Simulation summary

[PET-MAD-S 1.6 (machine-learned potential)] CuPt-ordered InGaSb₂ (space group #160): atomic volume = 32.0 A^3/atom
[DFT (PBE)] Be₂YN₂Cl (space group #187): ΔHf = -0.96 eV atom⁻¹
[DFT (PBEsol)] BVO₄ (space group #82), ε_[110] = +0.8%, uniaxial: conduction-band effective mass = 2.58 m_0
[PBE+D3(BJ)] In3GaSe3S (space group P3m1): conduction-band effective mass = 0.09 m_0
[DFT (PBEsol)] CrZrCN (space group #8): ΔHf = -0.79 eV atom⁻¹
[DFT (PBE)] MgPbS₂ (space group #123): unit cell dimension a = 4.034 angstrom, lattice parameter c = 5.696 angstrom, density ρ = 5.297 g/cm3, average nearest-neighbor distance ⟨dNN⟩ = 2.848 angstrom
[DFT (PBE)] Ge2ZrTiO8 (space group P2), +0.75% biaxial strain in the (001) plane (remark: doubtful): direction-averaged hole mass mh (harmonic mean) = 3.141 m_0
[DFT (PBE)] Mg₂Co₃Ga₉ (space group #63): largest local spin magnetic moment μ_spin = 0.000 Bohr magnetons
[DFT (r2SCAN)] NaSr₂CBr (space group #99): average DOS within approximately ±0.2 eV of the Fermi level = 0.215 states/eV per atom
[DFT (PBEsol)] MgTiO3 (space group C2/m): direction-averaged hole mass mh (harmonic mean) = 2.497 m_0
[hybrid DFT (HSE06)] ScGaAl₂O₆ (space group #164): theoretical energy band gap = 4.88 eV
[LDA (VWN)] MgZn₃O₄ (space group #25): conduction-band effective mass = 0.20 m_0
[DFT (PBEsol)] CrTiCN (space group #8), [001]–[010] shear strain: +2.4%: average nearest-neighbor distance ⟨dNN⟩ = 2.047 angstrom, minimum distance from Ti to its nearest neighbors = 2.078 angstrom, maximum first-shell bond length around titanium = 2.119 angstrom
[PET-OMat-S+D3(BJ) (machine-learned potential)] InGa₄AlP₆ (space group #146): ΔHf = -0.38 eV atom⁻¹
[hybrid DFT (HSE06)] HfGeSiO₆ (space group #3): theoretical energy band gap = 6.25 eV
[PBE+U] In4Cr3FeO8 (space group R-3m): unit cell dimension a = 6.116 angstrom, lattice parameter c = 19.80 angstrom
[PET-MAD-S 1.6 (machine-learned potential)] NaGaF₄ (space group #166): atomic volume = 11.1 A^3/atom
[rVV10] Li3AlGa2S3Se3 (space group Cm): ΔHf = -0.95 eV atom⁻¹
[EAM (force field)] CoPtPdNi (space group #65), ε_[001] = +1.5%, uniaxial: strain energy = 1.381 meV per atom, axial stress under uniaxial loading (tensile positive) = 2.238 GPa
[PET-OMat-S (machine-learned potential)] PtNi₃Cu₂Al₄ (space group #156), (10-10) biaxial strain, ε = +1%: atomic volume = 14.1 A^3/atom
[DFT-LDA] AlBSb₂, atomically thin sheet (remark: without LO-TO splitting): highest-frequency Γ mode without LO–TO splitting = 684 cm⁻¹
[GFN1-xTB (tight binding)] SiGe (space group Pmma), at 3 GPa: theoretical energy band gap = 0.00 eV [lab value: Si0.5Ge0.5 (alloy, amorphous): optical gap = 1.43 eV (film, hydrogenated a-Si,Ge:H, about 50 at.% Ge, magnetron sputtered, Tauc plot)]
[DFT (PBEsol)] WTiCN (space group R3m): atomic volume = 9.9 A^3/atom
[DFT (PBEsol)] CdHgCo₄O₈ (space group #216): theoretical Eg^dir = 0.419 eV